{"formula": "W5Nb", "sg": "Cmmm", "xc": "PBE", "DOS within ~0.2 eV of EF [states/eV per atom]": 0.430, "GH [GPa]": 132.0, "E_Hill [GPa]": 342.3}
{"formula": "trigonal CaZn₂Sb₂", "sg": "P3̄m1", "case": "pressurized to 2 GPa", "xc": "SCAN", "remark": "doubtful", "DOS within ~0.2 eV of EF [states/eV per atom]": 0.032}
{"formula": "tetragonal TmNi₂B₂C", "sg": "I4/mmm", "xc": "PBE", "DOS within ~0.2 eV of EF [states/eV per atom]": 1.359, "spin polarisation of the electronic states near the Fermi level [%]": -78.14, "highest spin magnetic moment among all atomic sites [Bohr magnetons]": 1.422}
{"formula": "rocksalt YSe", "case": "(001) biaxial strain, ε = -2.4%", "xc": "PBEsol", "DOS within ~0.2 eV of EF [states/eV per atom]": 0.461, "mean Fermi speed [10⁵ m/s]": 8.768, "energy difference ΔE with respect to the unstrained lattice [meV atom⁻¹]": 21.30, "⟨σ∥⟩ (tension positive) [GPa]": -6.609}
{"formula": "rocksalt ZnTe", "sg": "Fm3̄m", "xc": "r²SCAN", "DOS within ~0.2 eV of EF [states/eV per atom]": 0.430, "mean Fermi speed [10⁵ m/s]": 6.258}
{"formula": "PrCu3C2", "sg": "P6/mmm", "xc": "LAK", "remark": "doubtful", "DOS within ~0.2 eV of EF [states/eV per atom]": 0.592}
{"formula": "trigonal HfWCN", "sg": "P3m1", "xc": "PBEsol", "DOS within ~0.2 eV of EF [states/eV per atom]": 0.361, "mean Fermi speed [10⁵ m/s]": 3.681}
{"formula": "tetragonal MoCo₂Al", "sg": "P4/mmm", "case": "cell parameters taken from TiCo₂Al", "xc": "LDA", "DOS within ~0.2 eV of EF [states/eV per atom]": 1.320, "mean Fermi speed [10⁵ m/s]": 2.149, "spin polarisation of the electronic states near the Fermi level [%]": 1.21, "highest spin magnetic moment among all atomic sites [Bohr magnetons]": 0.759}
{"formula": "rhombohedral AuAlO₂", "sg": "R3̄m", "xc": "PBE+U", "remark": "doubtful", "DOS within ~0.2 eV of EF [states/eV per atom]": 0.059}
{"formula": "trigonal RuMoCN", "sg": "P3m1", "xc": "PBE", "DOS within ~0.2 eV of EF [states/eV per atom]": 0.553}
{"formula": "B3N2As", "sg": "P3m1", "case": "on the lattice of B3N2P", "xc": "PBEsol", "DOS within ~0.2 eV of EF [states/eV per atom]": 0.097}
{"formula": "hexagonal TaNb₃N₄", "sg": "P6̄m2", "case": "(101̄0) biaxial strain, ε = +1.5%", "xc": "rSCAN", "DOS within ~0.2 eV of EF [states/eV per atom]": 0.172}
{"formula": "Mn", "sg": "Im-3m", "measured": "Mn (γ): ordered moment = 2.4 μB (for Mn, antiferromagnetic)", "xc": "PBE", "DOS within ~0.2 eV of EF [states/eV per atom]": 2.048, "mean Fermi speed [10⁵ m/s]": 2.636, "spin polarisation of the electronic states near the Fermi level [%]": 51.38, "highest spin magnetic moment among all atomic sites [Bohr magnetons]": 0.790}
{"formula": "monoclinic Zn₂Sn₂S₃Se", "sg": "Pm", "xc": "PBEsol", "remark": "doubtful", "DOS within ~0.2 eV of EF [states/eV per atom]": 0.092}
{"formula": "CSi2", "sg": "P-3m1", "xc": "PBEsol", "DOS within ~0.2 eV of EF [states/eV per atom]": 0.217}
{"formula": "rhombohedral AlCu", "sg": "R3̄m", "case": "cell parameters taken from PtCu", "xc": "LAK", "DOS within ~0.2 eV of EF [states/eV per atom]": 0.303, "mean Fermi speed [10⁵ m/s]": 8.761}